Calculated properties

Compound; Space group; Functional; Remark; B_0 [GPa]
Ti3RePd2; P4/mmm, #123; HSE; -; 184
CaAu2In; Fm-3m, #225; r²SCAN; -; 72
Nb2Ni3Co; R-3m; GGA-PBEsol; -; 241
MgCd2F6; P-31m, #162; GGA-PBEsol; -; 85
SrPd4Ag; F-43m, #216; PET-OMAD-S (machine-learned potential); -; 115
AgInSSe; Cc; PET-OMAD-S (machine-learned potential); -; 53
ordered Sn0.25Si0.75O2; P2/m, #10; GGA-PBEsol; -; 264
NaBeP; P-6m2, #187; PET-MAD-S 1.6 (machine-learned potential); -; 52
AgCuHgSnTe4; I-4, #82; PET-OMAD-S (machine-learned potential); -; 45
Zr3Ga5; Pmmm; HSE; -; 108
NbCo2Ni; P4/mmm, #123; MACE-MPA-0 (machine-learned potential); -; 249
YAu5; P6/mmm; MACE-MPA-0 (machine-learned potential); -; 106
Ca2O2BrCl; C2/m, #12; DFT-LDA; -; 35
SnGe7Si4; P3m1, #156; PET-MAD-S 1.6 (machine-learned potential); -; 68
CaAuZn2Sn; I4mm; PET-MAD-S 1.6 (machine-learned potential); -; 62
VGaRu2; P4/mmm; HSE; -; 268
VSb4; C2/c, #15; PET-OMat-S (machine-learned potential); -; 37
CoNiGeSi3; R3m, #160; SevenNet-l3i5 (machine-learned potential); -; 160
LaNiGa5; P4/mmm; MACE-MPA-0 (machine-learned potential); -; 72
KTlS; P3m1, #156; GGA-PBEsol; -; 18
Mg4NbVAs6; Cm, #8; GGA-PBEsol; doubtful: it relaxed to a cell whose proportions differ from the given one's by over 8%; 54
Mn2InSbO6; R3; PET-OMat-S (machine-learned potential); not the ground state; 146
SrSnTe2; R-3m; GGA-PBEsol; -; 41
Al4PAsSb2; P-4m2, #115; SevenNet-l3i5 (machine-learned potential); -; 60
Ti2S4Br3Cl; P1, #1; HSE06+D3(BJ); -; 29
Cu2B2S3Se; C2, #5; GGA-PBEsol; -; 121
Ba2HgO2Cl2; C2/m; MACE-MPA-0+D3(BJ) (machine-learned potential); -; 39
Mg2YPt2; I4/mmm, #139; HSE; -; 96
Ge3C; Imm2; GFN1-xTB (tight binding); -; 98
ordered AlTe0.5Se0.5; P-6m2, #187; optPBE-vdW; -; 23
Ti6PdPb; Pm-3, #200; r²SCAN; -; 130
Mo3GeSi2; P4/mmm; PET-MAD-S 1.6 (machine-learned potential); -; 196